| Compound | System | Functional | Fe–O(carboxy) WBI | Wiberg bond order of the Fe–hydroxide bond | Minimum Fe–water Wiberg bond order | Largest Fe–water Wiberg bond order |
|---|---|---|---|---|---|---|
| [Fe(CH₂O₂)(OH)(H₂O)₄]²⁺(aq) | octahedral, sextet, ligand bound by 1 carboxyl O, protonated at carboxyl O; ligand, in any protonation state: formate | ωB97M-V/SMD//B3LYP-D4 with no outer waters | 0.24 | 0.58 | 0.18 | 0.23 |